Computed values

Task: estimate the MS-PBEl result for Hf3Ir2PdGaAl2 in #38.
Answer: optical reflectivity at a wavelength of 589 nm 53.11 %, optical constant k at λ = 589 nm 3.086, refractive index n (λ = 193 nm) 1.424 and optical constant k at λ = 193 nm 2.484

Q: What does PBEsol give for Ge5S2SeTe2 in I4mm?
A: The optical reflectivity at a wavelength of 589 nm is 64.99 %, the refractive index n (λ = 589 nm) is 4.139, the optical constant k at λ = 589 nm is 4.569, the refractive index n (λ = 193 nm) is 1.203 and the optical constant k at λ = 193 nm is 2.126.

Task: estimate the PBEsol result for Cr2Rh2CoNi in Pm.
Answer: optical reflectivity at a wavelength of 589 nm 73.26 %, refractive index n (λ = 589 nm) 4.115, optical constant k at λ = 589 nm 5.950, refractive index n (λ = 193 nm) 0.907 and optical constant k at λ = 193 nm 2.362

Q: What does PBEsol give for Ga4N3P in #160?
A: The optical reflectivity at a wavelength of 589 nm is 21.08 %, the refractive index n (λ = 589 nm) is 2.696, the optical constant k at λ = 589 nm is 0.072, the refractive index n (λ = 193 nm) is 2.260 and the optical constant k at λ = 193 nm is 2.307.